* amorphous multicomponent oxide with In, Ga and Zn cations in a mole ratio of 4:2:3, In atom (bonded to 7 O; to 6 O without the defect; 3.31 Å from the defect) at interstitial H (charge -1; as a hydroxyl; nearest metals Ga at 2.4 Å, Zn at 2.5 Å, Ga at 2.8 Å, Ga at 2.9 Å and In at 3.0 Å): LAK on r²SCAN geometries (remark: such values missed their lab check, which had only other elements; a learned potential made the glass; it may ionize in a larger cell; metals trap two of the electrons, and in HSE06 such forms are almost never as stable as charge +1; includes a lasting rearrangement of the glass) C_Q (e²qQ/h) of ¹¹⁵In -223 MHz
* amorphous In-Ga oxide (In:Ga = 1:1), In atom (bonded to 6 O; 3.30 Å from the defect) at an O vacancy holding two H (charge 0; as two H on metals; the missing O was bonded to 1 In and 2 Ga; nearest metals Ga at 1.8 Å, In at 2.1 Å, Ga at 2.9 Å, Ga at 3.0 Å and Ga at 3.3 Å): DFT-r2SCAN (remark: such values missed their lab check, which had only other elements; a learned potential made the glass; includes a lasting rearrangement of the glass) C_Q (e²qQ/h) of ¹¹⁵In 276 MHz, electric field gradient asymmetry parameter 0.72
* amorphous multicomponent oxide with In, Ga and Zn cations in a mole ratio of 3:1:2, In atom (bonded to 6 O; to 5 O without the defect; 3.74 Å from the defect) at an O vacancy (charge 0; the missing O was bonded to 3 In and 1 Zn; nearest metals Zn at 1.6 Å, In at 1.9 Å, In at 2.5 Å, In at 2.9 Å and In at 3.1 Å): LAK on r²SCAN geometries (remark: such values missed their lab check, which had only other elements; a learned potential made the glass; it may ionize in a larger cell) C_Q (e²qQ/h) of ¹¹⁵In -317 MHz
* InGaZnO4 in a low-density amorphous state at 5.24 g/cm³, In atom (bonded to 6 O; 3.98 Å from the defect) at interstitial H (charge -1; as a hydroxyl; nearest metals Zn at 2.4 Å, Ga at 2.6 Å, In at 2.6 Å, In at 2.7 Å and Ga at 2.9 Å): LAK on r²SCAN geometries (remark: such values missed their lab check, which had only other elements; a learned potential made the glass; metals trap two of the electrons, and in HSE06 such forms are almost never as stable as charge +1) C_Q (e²qQ/h) of ¹¹⁵In -274 MHz
* amorphous In2O3, In atom (bonded to 6 O; 3.97 Å from the defect) at an O vacancy holding one H (charge +1; as H on metal; the missing O was bonded to 3 In; nearest metals In at 1.9 Å, In at 2.0 Å, In at 2.9 Å, In at 3.6 Å and In at 3.7 Å): DFT-r2SCAN (remark: such values missed their lab check, which had only other elements; a learned potential made the glass) C_Q (e²qQ/h) of ¹¹⁵In -75 MHz, electric field gradient asymmetry parameter 0.81
* amorphous In-Ga-Zn oxide (In:Ga:Zn = 2:2:1), In atom (bonded to 5 O at 2.08 to 2.17 Å), defect-free, quenched sample 6: LAK on r²SCAN geometries (remark: such values missed their lab check, which had only other elements; a learned potential made the glass) C_Q (e²qQ/h) of ¹¹⁵In 174 MHz
* amorphous multicomponent oxide with In, Ga and Zn cations in a mole ratio of 2:1:1, In atom (bonded to 6 O at 2.10 to 2.31 Å), no defects, quench #6: DFT-r2SCAN (remark: such values missed their lab check, which had only other elements; a learned potential made the glass) C_Q (e²qQ/h) of ¹¹⁵In 138 MHz, electric field gradient asymmetry parameter 0.51
* non-crystalline In-Ga oxide of metal composition In:Ga = 3:1, In atom (bonded to 6 O at 2.09 to 2.21 Å), no defects, quench #1: r²SCAN with semicore states (remark: such values missed their lab check, which had only other elements; a learned potential made the glass) C_Q (e²qQ/h) of ¹¹⁵In 159 MHz
* amorphous multicomponent oxide with In, Ga and Zn cations in a mole ratio of 3:1:1, In atom (bonded to 6 O; 3.62 Å from the defect) at an O vacancy holding two H (charge +2; as one H on metal and a hydroxyl; the missing O was bonded to 3 In and 1 Ga; nearest metals Ga at 1.7 Å, In at 2.3 Å, In at 2.6 Å, In at 2.9 Å and In at 3.3 Å): DFT-r2SCAN (remark: such values missed their lab check, which had only other elements; a learned potential made the glass) C_Q (e²qQ/h) of ¹¹⁵In -144 MHz, electric field gradient asymmetry parameter 0.35
* amorphous In-Ga-Zn oxide (In:Ga:Zn = 4:1:1), In atom (with a share of the trapped electrons; neighbours O at 2.15, 2.21, 2.24 and 2.35 Å; nearest metal Ga at 2.71 Å; 4.44 Å from the defect) at an O vacancy holding one H (charge -1; as H on metal; the missing O was bonded to 2 In and 2 Ga; nearest metals Ga at 1.8 Å, Ga at 2.2 Å, In at 2.3 Å, In at 2.3 Å and Ga at 3.4 Å): DFT-r2SCAN (remark: such values missed their lab check, which had only other elements; a learned potential made the glass; the structure isn't a minimum in HSE06; it may ionize in a larger cell; metals trap two of the electrons, and in HSE06 such forms are almost never as stable as charge +1) C_Q (e²qQ/h) of ¹¹⁵In -226 MHz, electric field gradient asymmetry parameter 0.63
* non-crystalline In-Ga oxide of metal composition In:Ga = 1:2, In atom (bonded to 5 O; 3.16 Å from the defect) at an O vacancy holding one H (charge +1; as H on metal; the missing O was bonded to 1 In and 2 Ga; nearest metals Ga at 1.9 Å, Ga at 2.0 Å, In at 2.3 Å, In at 3.3 Å and Ga at 3.5 Å): DFT-r2SCAN (remark: such values missed their lab check, which had only other elements; a learned potential made the glass) C_Q (e²qQ/h) of ¹¹⁵In -200 MHz, electric field gradient asymmetry parameter 0.52
* amorphous multicomponent oxide with In, Ga and Zn cations in a mole ratio of 1:2:1, In atom (with a share of the trapped electrons; neighbours O at 2.14, 2.17, 2.28, 2.37 and 2.40 Å; nearest metal In at 2.81 Å; 2.97 Å from the defect) at interstitial H (charge -1; as a hydroxyl; nearest metals Zn at 2.3 Å, Zn at 2.4 Å, Ga at 2.5 Å, In at 2.7 Å and In at 3.0 Å): LAK on r²SCAN geometries (remark: such values missed their lab check, which had only other elements; a learned potential made the glass; metals trap two of the electrons, and in HSE06 such forms are almost never as stable as charge +1) C_Q (e²qQ/h) of ¹¹⁵In -274 MHz, electric field gradient asymmetry parameter 0.68